Simulation summary

Within PBEsol, Zr randomly substituted for Mo in Mo in Im-3m (N$_{defects}$/N$_{sites}$ = 12.0/100) is found to have a typical Zr–Zr NN distance of 2.99 Å, a typical interatomic distance from zirconium to the closest molybdenum atom of 2.73 Å and a typical Mo–Mo NN distance of 2.67 Å.
Zr randomly substituted for Si in ZrSi$_2$ in Cmcm (concentration 18% on the silicon sublattice, 11.8 per 100 sites overall) was studied in PBEsol (remark: the lattice partly rebuilt itself on relaxing; a cell changed shape, which a film might not allow), where its typical Zr–Zr NN distance equals 2.94 Å, its typical interatomic distance from zirconium to the closest silicon atom equals 2.68 Å and its typical Si–Si NN distance equals 2.47 Å.